Crystal & Space group & System & Functional & Conduction band minimum below the vacuum level [eV] \\
\hline
NaCl-type potassium hydride(110) surface & - & 4.0 Å thick film & PBEsol & 0.9 \\
TaVO$_5$(010) surface & P2$_1$/m, no. 11 & 7.5 Å thick film & vdW-DF2 & 5.2 \\
GeS (germanium monosulfide) & - & ultrathin sheet & r2SCAN & 3.0 \\
BaCd2P2 & P-3m1 & (10-11) surface, 3.4 Å film & PBE+D4 & 2.7 \\